Calculated properties

r²SCAN+rVV10 predicts that C10H14N3NaO5S (space group P-1) has a volume per atom of 9.3 Å3/atom.